Simulation summary

At the DFT-r2SCAN level, Li4Ba3As4 (space group Immm) (at 300 K) shows a frequency at 50% cumulative lattice thermal conductivity for 100 nm grains of 49 1/cm and a frequency at 90% cumulative lattice thermal conductivity for 100 nm grains of 108 1/cm.